First-principles data

Crystal & Symmetry & System & Theory & Remark & Result \\
\hline
silicon & Fd-3m & ordered alloy with boron at a site fraction x = 1/32 on the silicon sublattice, charge-neutral Si31B cell with I-43m symmetry, under [111] uniaxial tensile stress, remaining stresses zero & r2SCAN & past the peak, where the crystal may have given way & transverse strain (perpendicular to the load and to [1-10], at 17.2% tensile strain) -1.6 % \\
gallium arsenide & F-43m & ordered alloy with aluminum at a site fraction x = 1/4 on the gallium sublattice, charge-neutral Ga3AlAs4 cell with P-43m symmetry, under [111] uniaxial tensile stress, remaining stresses zero & r2SCAN & - & transverse strain (along [1-10], at 15% tensile strain) -1.4 %; transverse strain (along [1-10], at 16.2% tensile strain) -1.5 %; transverse strain (along [1-10], at 16.9% tensile strain) -1.4 %; transverse strain (along [1-10], at 17.5% tensile strain) -1.4 % \\
tantalum nitride & P-6m2 & WC-type phase, hydrostatically compressed to 4 GPa, then stretched along [0001], other stresses kept at their preload values, stress and strain measured from the preloaded state & r2SCAN & past the first instability in r2SCAN & transverse strain (along [2-1-10], at 17.5% tensile strain) -1.8 %; transverse strain (along [2-1-10], at 20% tensile strain) -1.9 %; transverse strain (along [2-1-10], at 22.5% tensile strain) -2.0 %; transverse strain (along [2-1-10], at 25% tensile strain) -2.1 %; transverse strain (along [2-1-10], at 27.5% tensile strain) -2.1 %; transverse strain (along [2-1-10], at 30% tensile strain) -2.1 % \\
gallium(III) oxide & C2/m & β-Ga2O3 structure, b < c < a, β = 104°, uniaxial tensile stress along [101] & r2SCAN & - & transverse strain (along [010], at 10.9% tensile strain) -2.7 %; transverse strain (along [010], at 11.7% tensile strain) -2.8 %; transverse strain (along [010], at 12.5% tensile strain) -3.0 % \\
titanium nitride & Fm-3m & under [110] uniaxial compressive stress & r2SCAN & past the first instability in r2SCAN & transverse strain (along [001], at 26% compressive strain) 1.9 %; transverse strain (along [001], at 26.5% compressive strain) 2.0 %; transverse strain (along [001], at 27% compressive strain) 2.2 %; transverse strain (along [001], at 28% compressive strain) 2.7 % \\
tungsten disilicide & I4/mmm & C11b phase, under uniaxial tensile stress along [101] & r2SCAN & past the first instability in r2SCAN & transverse strain (along [010], at 12.5% tensile strain) -2.2 %; transverse strain (along [010], at 15% tensile strain) -2.8 %; transverse strain (along [010], at 17.5% tensile strain) -3.4 % \\
tungsten & Im-3m & uniaxial tension along [100] superimposed on a constant hydrostatic tensile stress of 2 GPa, other stress components relaxed, stress and strain relative to the hydrostatic state & r2SCAN & - & transverse strain (perpendicular to the load and to [010], at 1% tensile strain) -0.3 %; transverse strain (perpendicular to the load and to [010], at 2.5% tensile strain) -0.6 %; transverse strain (perpendicular to the load and to [010], at 5% tensile strain) -1.3 %; transverse strain (perpendicular to the load and to [010], at 7.5% tensile strain) -2.0 %; transverse strain (perpendicular to the load and to [010], at 10% tensile strain) -2.7 %; transverse strain (perpendicular to the load and to [010], at 12.5% tensile strain) -3.5 % \\
silica & P3_121 & α-quartz phase, under uniaxial compressive stress along [10-10] & r2SCAN & - & transverse strain (along [-12-10], at 23% compressive strain) 4.6 %; transverse strain (along [-12-10], at 24% compressive strain) 5.0 % \\